Mg2ZnN2 (P-3m1) / DFT-r2SCAN / ρ_calc 4.20 g cm⁻³ / cohesive energy 3.30 eV atom⁻¹